{"formula": "orthorhombic HfO₂ (hafnium(IV) oxide)", "sg": "Pca2₁", "case": "C substitutional on Hf", "xc": "HSE06", "remark": "a charge may not be stable; the carriers may be the host's own; the host's gap may be too narrow", "(3+/4+) defect level above the top of the valence band [eV]": 0.66, "(3+/4+) defect level below the bottom of the conduction band [eV]": 5.41, "(2+/3+) defect level above the top of the valence band [eV]": 0.66, "(2+/3+) defect level below the bottom of the conduction band [eV]": 5.41}